| Formula | Symmetry | Theory | Theoretical energy gap [eV] | measured |
|---|---|---|---|---|
| trinickel silicide (Ni<sub>3</sub>Si) | Fm-3m | TASK | 0.00 | Ni3Si (Pm-3m): band gap = 0 eV (metallic, no gap) |